Calculated properties

rev-vdW-DF2 run on Al(MeC(NMe)2)I2 adsorbed on Al-terminated NiAl(100), Me-amd: N,N'-dimethylacetamidinate (remark: a bond is so stretched that an adsorbate may be little more than its pieces) finished: shortest bond from adsorbate Al to surface Al = 2.44 Å, shortest bond from adsorbate N to surface Al = 2.03 Å, shortest bond from adsorbate C to surface Al = 2.07 Å, shortest bond from adsorbate I to surface Al = 2.70 Å, longest Al-N bond length within the adsorbate = 1.97 Å, longest C-N bond length within the adsorbate = 1.55 Å